## La3Co3Bi in P6_3/m, No. 176
SevenNet-l3i5 (machine-learned potential) results
softest optical mode frequency at q = 0 (negative if unstable): 37.19 1/cm

## K2Pb2Ge2O7 in P-3, No. 147, (10-10) surface, 15.0 Å thin film
HISS results
IP: 6.09 eV

## Nb4AgSnC2 in P-6m2, neutral Ag-on-Sn antisite, 32-atom cell
r2SCAN+D3(BJ) results
electronic DOS in a window of about ±0.4 eV centered on the Fermi energy: 0.473 states/eV per atom

## Al6PAs5 in C222, No. 21, Te replacing As (TeAs) (site 1 of 3), site fraction 1/10
HSE06 results
calculated max. energy gap near EF: 1.786 eV
calculated E_gap (HOMO-LUMO): 0.000 eV

## MnSbTe in P3m1, No. 156, sheet, 3-layer-thick film
HSE06 results
magnetization M: 0.98 μ_B/atom

## Pt3Ni in R-3m, No. 166, (11-20) surface, 5.4 Å thin film
HSE06 results
electronic DOS in a window of about ±0.2 eV centered on the Fermi energy: 0.404 states/eV per atom
degree of spin polarisation around EF: -36.77 %
maximum atom-resolved spin moment: 1.446 μB

## NaCl-type NpAs, (001) surface, 14.3 Å thin film
LDA results
electronic DOS in a window of about ±0.2 eV centered on the Fermi energy: 4.286 states/eV per atom
degree of spin polarisation around EF: 92.96 %
maximum atom-resolved spin moment: 3.631 μB

## ZrCoSi in Pnma, No. 62, (001) surface, 14.1 Å thin film
HSE06 results
electronic DOS in a window of about ±0.2 eV centered on the Fermi energy: 0.519 states/eV per atom

## Pt2CuAl in P4/mmm, Ga substituting for Cu, 1 in 8
r2SCAN results
ΔE_sub: -0.49 eV

## CsPS3 in Immm, No. 71, neutral S vacancy (VS) (4-fold site), 40-atom supercell, elemental reference states
r2SCAN results
E_f: 1.00 eV

## KH2CoPO5 in Pmn21, Si substituting for P, 1 in 4
r2SCAN results
net spin magnetisation per cell: 13 μB
maximum atom-resolved spin moment: 2.793 μB

## Y5Ir4In in P4/mmm, No. 123, (110) surface, 4.7 Å thin film
r2SCAN results
calculated electronic band gap: 0.00 eV